Computed values

B5N3PAs (space group Imm2), (100) biaxial strain, ε = +3% by GFN1-xTB (tight binding) -> strain energy per atom 28.41 meV per atom, ⟨σ_∥⟩ (tension positive) 17.13 GPa